[r2SCAN+U] MoTm2SbO8 (Cmmm): mean electron mass = 4.60 m_e
[r²SCAN] AlPdNiZr (P-3m1): energy of formation = -0.74 eV/atom
[r²SCAN] Ir2NiCr (I4/mmm): electrons per atom (filled shells, Cr 3d) = 5.0, band centre from the Fermi level (filled shells, Cr 3d) = -2.40 eV, electrons per atom (filled shells, Ni 3d) = 8.7, band centre from the Fermi level (filled shells, Ni 3d) = -2.39 eV, electrons per atom (filled shells, Ir 5d) = 7.9, band centre from the Fermi level (filled shells, Ir 5d) = -3.51 eV
[r2SCAN+U shifted to the HSE06 gap] Nb2Fe2BaO9 (Fmm2): refractive index at 589 nm (along a) = 2.25, refractive index at 589 nm (along b) = 2.33, refractive index at 589 nm (along c) = 2.23
[r²SCAN] AuSc4GeC2 (P-6m2): permittivity at 633 nm (ε1) = 6.3, permittivity at 633 nm (ε2) = 24
[r²SCAN] Zr2TiIr2 (Immm): states at Fermi level with spin-orbit coupling = 0.98 per eV per atom, cohesive energy with spin-orbit coupling = 6.55 eV/atom
[r2SCAN+rVV10] Ta3SeI3Br4 (P3m1): electrons per atom (filled shells, Ta 5d) = 3.9, band centre from the valence band top (filled shells, Ta 5d) = -2.47 eV, electrons per atom (filled shells, Se 4p) = 4.3, band centre from the valence band top (filled shells, Se 4p) = -3.17 eV, electrons per atom (filled shells, I 5p) = 5.2, band centre from the valence band top (filled shells, I 5p) = -2.82 eV
[r²SCAN] Hf2Sc2O7 (C2/m): energy of formation = -3.66 eV/atom
[r2SCAN+rVV10] BaCrTe3 (Pbcm): states at the Fermi level = 0.19 per eV per atom
[r²SCAN] Sn2Ni3Se2 (R-3m): unscreened plasma energy of free electrons = 3.50 eV, least unscreened plasma energy over polarisations = 2.71 eV, lowest plasmon = 17.49 eV, sunlight absorbed by an opaque piece = 47 %, daylight through a 10 nm film = 29 %, width of hyperbolic range = 0.00 eV
[r²SCAN] CuPtRh2 (I-4m2): electrons per atom (filled shells, Rh 4d) = 8.2, band centre from the Fermi level (filled shells, Rh 4d) = -2.82 eV, electrons per atom (filled shells, Pt 5d) = 8.9, band centre from the Fermi level (filled shells, Pt 5d) = -3.79 eV, electrons per atom (filled shells, Cu 3d) = 9.7, band centre from the Fermi level (filled shells, Cu 3d) = -2.53 eV
[r2SCAN+U shifted to the HSE06 gap] VCa2SrF8 (P2/m): onset of direct absorption at 1 per μm = 5.60 eV, calculated onset above band gap = 2.00 eV, onset of direct absorption at 10 per μm = 9.27 eV, direct absorption at 589 nm = 0.00 per μm, efficiency of an ideal solar cell 0.5 μm thick by direct absorption = 0.0 %